Within GAM, the (100) surface of Ga2Al3As3Sb2 [I-4m2] (8.3 Å film) is found to have an ionisation energy of 4.66 eV.